DFT results

Bi₂GeS₄ in R3̄m, #166, Feᵢ center by the study of a defect (r2SCAN+rVV10, against HSE06's band edges) -> defect formation energy (DFE) with E_F at the center of the band gap, under defect-favoring growth conditions 0.48 eV, interstitial formation energy at mid-gap (elemental reference) -0.04 eV
FNb₃O₁₂Sn₅ in P6₃/m, #176 by r²SCAN -> heat of formation -2.01 eV per atom